{"formula": "Y2ZrIr4Ga3", "sg": "P-4m2", "xc": "r2SCAN", "interband ε2 averaged over 800–2500 nm": 30}
{"formula": "Sr2Zn17", "sg": "R-3m", "xc": "r2SCAN", "interband ε2 averaged over 800–2500 nm": 58}
{"formula": "LaPdPtSb2", "sg": "P4/nmm, No. 129", "xc": "r2SCAN", "interband ε2 averaged over 800–2500 nm": 30}
{"formula": "Pd2MnSi", "sg": "Cmcm, No. 63", "xc": "r2SCAN", "interband ε2 averaged over 800–2500 nm": 25}